First-principles data

Within PET-MAD corrected by r2SCAN, aluminum phosphate [No. 144] (temperature: 1200) is found to have a mean linear thermal expansion from 300 K to 1200 K in dynamics under a potential corrected by DFT of -4.0 10⁻⁶/K, a largest less least expansion among the cell's axes, from 300 K to 1200 K, in dynamics under a potential corrected by DFT of 2.0 10⁻⁶/K and a size of the mean linear thermal expansion from 300 to 1200 K of 4.0 10⁻⁶/K.